PBEsol + Landauer transport gives Ru_Al at the Σ5(210)[001] STGB in RuAl (CsCl structure) (2.51 solute atoms per nm²) (remark: the same calculation in r2SCAN missed its lab check on pure metals' clean boundaries; the functionals differ on the solute's moment; may not be converged; its magnetic state is unsure) a solute contribution to the specific grain boundary resistance of 0.15 fΩ m², an AR of 1.85 fΩ m², a mean electron reflection probability of 71.2 % and a Landauer conductance divided by cross-sectional area of 0.3855 ×10¹⁵ S/m². PBEsol + Landauer transport predicts that N at the Σ9 (114)[1-10] symmetric tilt grain boundary in fcc Cu (interstitial, 3.69 solute atoms per nm²) (remark: the same calculation in r2SCAN missed its lab check on pure metals' clean boundaries; a lower structure may exist; may not be converged) has a solute contribution to the specific grain boundary resistance of 0.31 fΩ m², an AR of 0.428 fΩ m², a mean electron reflection probability of 32.7 % and a Landauer conductance divided by cross-sectional area of 0.7643 ×10¹⁵ S/m². r²SCAN + Landauer transport predicts that the fcc Ir Σ3(111)[1-10] symmetric tilt GB (coherent twin) with Co solute (substituting for Ir, 5.21 solute atoms per nm²) (remark: this method missed its lab check on pure metals' clean boundaries; what a magnetic solute adds depends strongly on the functional; may not be converged) has a solute contribution to the specific grain boundary resistance of 0.248 fΩ m², an AR of 0.346 fΩ m², a mean electron reflection probability of 39.6 % and a Landauer conductance divided by cross-sectional area of 1.144 ×10¹⁵ S/m². r²SCAN + Landauer transport predicts that H at the Σ5 (310)[001] symmetric tilt grain boundary in bcc W (interstitial, 1.26 solute atoms per nm²) (remark: this method missed its lab check on pure metals' clean boundaries; may not be converged) has a solute contribution to the specific grain boundary resistance of -0.010 fΩ m², an AR of 1.12 fΩ m², a mean electron reflection probability of 49.4 % and a Landauer conductance divided by cross-sectional area of 0.4403 ×10¹⁵ S/m². PBEsol + Landauer transport gives Mn solute at the bcc Mo Σ7 (321)[-111] STGB (substituting for Mo, 2.69 solute atoms per nm²) (remark: the same calculation in r2SCAN missed its lab check on pure metals' clean boundaries; the solute changed the boundary's structure; the functionals differ widely on the added resistance; what a magnetic solute adds depends strongly on the functional; the functionals differ on the solute's moment; may not be converged) a solute contribution to the specific grain boundary resistance of 0.034 fΩ m², an AR of 0.773 fΩ m², a mean electron reflection probability of 48.8 % and a Landauer conductance divided by cross-sectional area of 0.6314 ×10¹⁵ S/m². LAK + Landauer transport gives the Zn-doped Σ3 (112)[1-10] symmetric tilt grain boundary of fcc Rh (substituting for Rh, 2.83 solute atoms per nm²) (remark: the same calculation in r2SCAN missed its lab check on pure metals' clean boundaries; may not be converged) a solute contribution to the specific grain boundary resistance of 0.115 fΩ m², an AR of 0.463 fΩ m², a mean electron reflection probability of 51.9 % and a Landauer conductance divided by cross-sectional area of 1.121 ×10¹⁵ S/m².